Te3SO12 in P21; r²SCAN+D4; magnetic moment: 0.00 μ_B/atom
tetragonal LuO(OH) in I4/m, face: (1 2 1); r²SCAN; E$_{surf}$ of the energetically most favourable (121) termination: 0.76 J/m²
monoclinic Ta$_{2}$O$_{5}$ in C2/m, missing oxygen atom ($\mathrm{v_{O}}$); the study of a defect (r²SCAN, against HSE06's band edges); defect formation energy at mid-gap under the most favorable growth conditions: 0.74 eV
monoclinic V$_{9}$Te$_{8}$ in Pm; r²SCAN; B$_{0}$: 48 GPa
KNaBiS2 in P-1; DD-r²SCANH with spin-orbit coupling; E$_{g}$^dir − E$_{g}$ (DD-r2SCANH): 0.25 eV
rhombohedral MgSn$_{4}$Se$_{5}$ in R$\bar{3}$m; r²SCAN+rVV10; B$_{0}$: 58 GPa
BaIrSb2 in Cmcm; r²SCAN; crystallographic density D$_{x}$: 8.66 g/cm3; formation energy with respect to competing phases: 0 meV/atom; E$_{coh}$ per atom: 4.35 eV atom⁻¹; DOS at the Fermi level: 0.37 per eV per atom
tetragonal Rb$_{2}$SrTa$_{2}$O$_{7}$ in I4/mmm; HSE; calculated min. direct gap: 4.15 eV; calculated electronic band gap E$_{g}$ with SOC included: 3.60 eV
monoclinic Ba$_{2}$SrAs$_{2}$S$_{6}$ in Cc; HSE; calculated band gap: 3.03 eV
rhombohedral Ca$_{2}$Ni$_{17}$ in R$\bar{3}$m, elements: metals; r²SCAN; minimum anti-site pair energy: 2.09 eV
tetragonal Pd$_{2}$CuHg$_{2}$ in I4/mmm; r²SCAN; formation energy: -0.11 eV atom⁻¹
MnP-type PtSi(011); r²SCAN; hydrogen adsorption energy calculated with the r²SCAN functional: -0.82 eV